| Crystal | Case | Functional | Remark | Result |
|---|---|---|---|---|
| Si(111) slab with every first-layer Si singly terminated by H | surface Si atom (bonded to 3 Si, and to O of the adsorbate; 0.8 Å below the adsorbate-free surface's top heavy atom) beside reacted MoO2Cl2 (split into Cl2MoO (on H and Si) and O (on Si)), coverage 0.87 per nm² | HSE06 ΔSCF on r2SCAN+rVV10 geometries | its lab check passed, but had no case like this; other products may be lower | core-level Si 2p3/2 binding energy (from the vacuum level of the adsorbate-free surface, calibrated to one measured line) 104.94 eV; core-level Si 2p3/2 binding-energy shift (relative to the substrate's own line) 0.88 eV |
| α-cristobalite SiO$_2$ (101) with silanol number α$_{OH}$ = 4.9 nm⁻² (single silanols) | Si atom (in C5H15N2Si; bonded to 2 N and C, and to O of the surface) of the adsorbed product of the step O-H* + SiMe2(NMe2)2 → O-SiMe(NMe2)2* + CH4, coverage 0.61 per nm² | HSE06 ΔSCF on r2SCAN+rVV10 geometries | its lab check passed, but had no case like this; the product may have lower forms | core-level Si 2p3/2 binding energy (from the vacuum level of the adsorbate-free surface, calibrated to one measured line) 107.06 eV; core-level Si 2p3/2 binding-energy shift (relative to the substrate's own line) -1.63 eV |
| adsorbate-free (111) surface of CoSi$_2$ with Si/Co/Si as its top three atomic layers | surface Si atom (bonded to 3 Co and Si, and to N of the adsorbate; 0.3 Å above the adsorbate-free surface's top heavy atom; one of 2 alike) beside reacted Ta(NMe2)5 (split into C8H24N4Ta (on Co and Si) and C2H6N (on Si)), coverage 0.91 per nm² | r2SCAN ΔSCF on r2SCAN+rVV10 geometries | its lab check passed, but had no case like this; other products may be lower | core-level Si 2p3/2 binding energy (from the Fermi level, calibrated to one measured line) 99.46 eV; core-level Si 2p3/2 binding-energy shift (relative to the substrate's own line) 0.07 eV; initial-state part of the Si 2p3/2 shift (relative to the substrate's own line) 0.05 eV; final-state (screening) part of the Si 2p3/2 shift (relative to the substrate's own line) 0.02 eV |
| clean (010) face of orthorhombic NiSi (Pnma, shortest axis b) | Si atom (bonded to 3 H and Cl, and to Si of the surface) of intact adsorbed SiH3Cl, coverage 0.89 per nm² | r2SCAN ΔSCF on r2SCAN+rVV10 geometries | its lab check passed, but had no case like this; the thin slab distorts; the surface is metastable, as it has a lower form; partly dissociated, with a bond stretched by over 18%; at best metastable, as a reacted form is lower | core-level Si 2p3/2 binding energy (from the Fermi level, calibrated to one measured line) 100.16 eV; core-level Si 2p3/2 binding-energy shift (relative to the substrate's own line) 0.59 eV; initial-state part of the Si 2p3/2 shift (relative to the substrate's own line) 0.34 eV; final-state (screening) part of the Si 2p3/2 shift (relative to the substrate's own line) 0.25 eV |
| bare β-Si3N4(0001) | Si atom (bonded to 3 C and N) of intact adsorbed SiMe3(NMe2), coverage 0.67 per nm² | PBEsol ΔSCF on r2SCAN+rVV10 geometries | its lab check passed, but had no case like this; the surface is metastable, as it has a lower form; at best metastable, as a reacted form is lower | core-level Si 2p3/2 binding energy (from the vacuum level of the adsorbate-free surface, calibrated to one measured line) 106.97 eV; core-level Si 2p3/2 binding-energy shift (relative to the substrate's own line) 0.24 eV |
| bare, unpassivated (001) surface of the C54 polymorph of TiSi$_2$ | surface Si atom (bonded to 3 Si and 4 Ti, and to Si of the adsorbate; level with the adsorbate-free surface's top heavy atom) beside reacted SiCl4 (split into Cl3Si (on Si and Ti) and Cl (on Ti)), coverage 0.64 per nm² | PBEsol ΔSCF on r2SCAN+rVV10 geometries | its lab check passed, but had no case like this; the thin slab distorts; the surface is metastable, as it has a lower form; other products may be lower | core-level Si 2p3/2 binding energy (from the Fermi level, calibrated to one measured line) 99.48 eV; core-level Si 2p3/2 binding-energy shift (relative to the substrate's own line) 0.32 eV |